Compound & Symmetry & System & Functional & Remark & Result & experimental value \\
\hline
Ba2GaTe4 & P2_1/m, #11 & - & PBEsol & - & mean atomic volume 35.4 Å^3/atom & - \\
RhAgCuAl5 & P3m1 & - & r2SCAN & - & mean density of states in a window of roughly ±0.2 eV centred on EF 0.301 states/eV per atom & - \\
CoPtCu3Al3 & P4mm, #99 & - & MACE-MPA-0 (machine-learned potential) & - & ΔHf -0.34 eV/atom & - \\
BaSrBi4O12 & C2/m, #12 & +0.8% biaxial strain parallel to (001) & r2SCAN & - & mean atomic volume 17.0 Å^3/atom & - \\
Cd4SnTe5 & I4/mmm, #139 & - & MACE-MPA-0 (machine-learned potential) & - & shear modulus (VRH average) 19.10 GPa; Young's modulus (Voigt–Reuss–Hill average) 49.72 GPa; C11 65.62 GPa; C12 32.43 GPa; C13 26.94 GPa; C33 71.86 GPa & - \\
HfAuSi2 & P4/nmm, #129 & - & r2SCAN & - & mean density of states in a window of roughly ±0.2 eV centred on EF 0.369 states/eV per atom & - \\
Ga3B5N7P & P3m1, #156 & - & SevenNet-0 (machine-learned potential) & - & C44 65.81 GPa; VRH Poisson's ratio 0.325; aggregate compressional wave velocity VP 8.027 km/s; transverse wave speed cT in a polycrystalline solid 4.087 km/s; Debye temperature from elastic constants 664.1 K & - \\
C7H5Br2NO2 & P-1, #2 & at 3 GPa & B3LYP & - & calculated energy band gap 3.96 eV & - \\
MgSnN2 & Cm, #8 & - & RPA@r²SCAN & - & ΔHf -0.43 eV/atom & - \\
Sc2Si4O11 & P-1 & +1.6% uniaxial strain along [100], other dimensions held & DSH & - & calculated energy band gap 8.43 eV & - \\
Co3Pt2Fe3 & R-3m, #166 & - & HSE06 & - & mean density of states in a window of roughly ±0.2 eV centred on EF 0.367 states/eV per atom; spin polarization ratio near the Fermi energy -34.57 %; highest spin moment of any atom 3.446 Bohr magnetons & - \\
MnNiSeS & Pmm2 & -1% uniaxial strain along [010] & r²SCAN+rVV10 & - & mean atomic volume 17.1 Å^3/atom & - \\
W18O49 & P2/m, #10 & biaxially strained by +1.5% in the (001) plane, cell otherwise fixed & r2SCAN & - & average nearest-neighbor distance 1.898 angstrom; minimum first-shell distance around W 1.782 angstrom; maximum first-shell W–neighbour separation r_max 2.163 angstrom & - \\
UPd2Ga2 & I4/mmm, #139 & - & LDA & - & ΔHf -0.32 eV/atom & - \\
La3LuRu4Sn2 & Amm2, #38 & - & PET-OMat-S (machine-learned potential) & - & mean atomic volume 22.9 Å^3/atom & - \\
Au7Ge & Fm-3m, #225 & - & LDA & doubtful & mean density of states in a window of roughly ±0.2 eV centred on EF 0.326 states/eV per atom & - \\
SiTe & C2, #5 & +1% [100] uniaxial strain, lateral dimensions fixed & r²SCAN+D3(BJ) & - & calculated energy band gap 0.54 eV & unstrained SiTe (amorphous): optical gap 1.24 eV (mobility edge to mobility edge transition, pump-probe reflectivity) \\
WTa3Co7Cu & P3m1, #156 & - & PBEsol & - & calculated energy band gap 0.00 eV & - \\
CTe2 & P4_2/mnm, #136 & - & HSE12s & - & calculated direct gap Eg,dir 1.588 eV & - \\
Zr2TiRh3 & Immm, #71 & +4.5% uniaxial deformation along [001] & TM & - & calculated energy band gap 0.00 eV & - \\
BaPdS2 & Cmcm, #63 & biaxially strained by -3% in the (001) plane, cell otherwise fixed & optB88-vdW & doubtful: the gap is so narrow that the bands may be inverted & electron effective mass m* 0.49 m_0 & - \\
SnBr2 & Pnma & +3% uniaxial strain along [001], other dimensions held & HSE06 & - & calculated direct gap Eg,dir 3.188 eV & unstrained SnBr2 (Pnma): band gap 3.4 eV \\
SbSe2 & C2/m, #12 & biaxially strained by +3% in the (001) plane, cell otherwise fixed & LDA & - & calculated energy band gap 0.63 eV & - \\
NaBiTi2O6 & C2/m, #12 & - & PBEsol & - & shear modulus (VRH average) 38.04 GPa; Young's modulus (Voigt–Reuss–Hill average) 96.61 GPa; E − E(C2/c) 1.34 meV/atom; VRH Poisson's ratio 0.270; aggregate compressional wave velocity VP 5.107 km/s & - \\
Ta3Co5 & Cmmm & -2.4% uniaxial strain along [010] & PBEsol & - & mean atomic volume 12.6 Å^3/atom & - \\
NbPdSi & Pnma, #62 & +1% uniaxial deformation along [100] & WC & - & mean density of states in a window of roughly ±0.4 eV centred on EF 0.565 states/eV per atom & - \\
CFN & I4mm, #107 & at 4 GPa & r²SCAN+D3(BJ) & - & calculated direct gap Eg,dir 6.946 eV & - \\
Ba2InSbP & P2_1/m, #11 & at 0.5 GPa & PET-OMat-S (machine-learned potential) & - & mean atomic volume 36.3 Å^3/atom & - \\
RhCu3Ag2 & Amm2 & - & PET-OMat-S (machine-learned potential) & - & shear modulus (VRH average) 36.62 GPa; Young's modulus (Voigt–Reuss–Hill average) 100.7 GPa; VRH Poisson's ratio 0.375; aggregate compressional wave velocity VP 4.299 km/s; transverse wave speed cT in a polycrystalline solid 1.923 km/s; Debye temperature from elastic constants 266.5 K & - \\
C4H12Br4FeAs & F-43m, #216 & at 3 GPa & PBEsol+SOC & - & magnetic moment per atom 0.23 Bohr magnetons per atom & - \\
Cd2Zn2Se3Te & C2, #5 & - & Stillinger-Weber (force field) & - & lowest zone-center optical phonon frequency (negative if imaginary) 97.73 cm-1 & - \\
FeRuCu2O8 & I-4, #82 & - & r2SCAN & - & mean atomic volume 11.6 Å^3/atom & - \\